Simulation summary

LaOBr on WSi2N4
functional: r²SCAN+rVV10 with HSE06 band edges
remark: this method failed a lab check: barrier for holes
VBO (bottom layer − the top layer): 2.25 eV

HfNI/HfNCl bilayer
functional: r²SCAN+rVV10 with HSE06 band edges
remark: this method failed a lab check: barrier for holes
VBO (bottom layer − the top layer): -2.28 eV

BN/MoO3 bilayer
functional: r²SCAN+rVV10 with HSE06 band edges
remark: unreliable, as it has next to no gap; this method failed a lab check: barrier for holes
VBO (bottom layer − the top layer): -1.87 eV

HfNCl/SnS2 bilayer
functional: r²SCAN+rVV10 with HSE06 band edges
remark: this method failed a lab check: barrier for holes
VBO (bottom layer − the top layer): 0.0885 eV

TeO2/ZrSe2 bilayer
functional: r²SCAN+rVV10 with HSE06 band edges
remark: this method failed a lab check: barrier for holes
VBO (bottom layer − the top layer): 0.643 eV

WTe2/PbI2 bilayer
functional: r²SCAN+rVV10 with HSE06 band edges
remark: this method failed a lab check: barrier for holes
VBO (bottom layer − the top layer): -2.06 eV

GeI2/GeS bilayer
functional: r²SCAN+rVV10 with HSE06 band edges
remark: this method failed a lab check: barrier for holes
VBO (bottom layer − the top layer): 0.789 eV

WSSe/PtSTe bilayer
functional: r²SCAN+rVV10 with HSE06 band edges
remark: this method failed a lab check: barrier for holes
VBO (bottom layer − the top layer): 0.256 eV